First-principles data

We ran HSE06 + SOC on InP/Hg0.375Mg0.625S on InP(110) and found that its hole barrier from the first layer into the second is 0.911 eV, its calculated first layer's gap is 1.384 eV and its calculated second layer's gap is 2.179 eV.
When Pd(001)/MoO2(−101) is calculated with r²SCAN+rVV10, the work of separation is 1.67 J/m², the work of adhesion (at most twice the metal's surface energy) is 1.67 J/m², the contact angle is 102 degrees and the spacing is 1.21 Å.
When the junction between InP and In0.3125Ga0.6875As0.9375P0.0625 on InP(001) is calculated with HSE06 + SOC, the electron barrier from the first layer into the second is -0.252 eV, the hole barrier from the first layer into the second is -0.505 eV, the calculated first layer's gap is 1.384 eV and the calculated second layer's gap is 0.628 eV.
When the La2Ni3–AlP(110) interface is calculated with r²SCAN, the interface energy is -1.06 J/m².
We ran r²SCAN on the interface between crystalline Cr and amorphous HfO2, with 7 O/nm² at the interface (remark: a learned potential made the glass) and found that its work function of the parted electrode is 5.616 eV and its unrelaxed work of separation is 2.043 J/m².
When InP/Zn0.1875Cd0.8125S on InP(110) is calculated with HSE06 + SOC (remark: this method failed a lab check: barrier for electrons), the electron barrier from the first layer into the second is -0.170 eV.
We ran r²SCAN+rVV10 on monolayer MoSSe (S side down) supported on Td-MoTe2 and found that its unrelaxed work of separation is 0.276 J/m², its spacing is 3.392 Å, its work function of the contact is 4.639 eV and its change of vacuum level on adding the sheet is -0.541 eV.
When Rh(111)/MoSi2(110) is calculated with r²SCAN+rVV10 (remark: this method failed its lab check), the work of separation is 5.17 J/m², the work of adhesion (at most twice the metal's surface energy) is 5.17 J/m² and the contact angle is 21 degrees.